* ordered In<sub>0.375</sub>Ga<sub>0.625</sub>N (P3m1), Ga-site Mn (site 3 of 5), sublattice concentration 1/15: r2SCAN lattice constant a 3.328 Å, lattice constant c 21.67 Å, mean distance from the doped site to its 4 nearest neighbours 2.005 Å, change in volume per atom 0.197 %
* (100)-oriented Y<sub>3</sub>Al<sub>2</sub> surface (P4<sub>2</sub>/mnm), thickness t = 4.1 Å: PBE surface energy 1.22 J/m2
* Ba2ZnWO6 (Fm-3m): r2SCAN theoretical widest gap near the Fermi level 3.419 eV, theoretical gap between filled and empty levels 3.419 eV
* In2Ga2As3Sb (Cm), (010) surface, 4.2 Å film: PBEsol surface energy 0.44 J/m2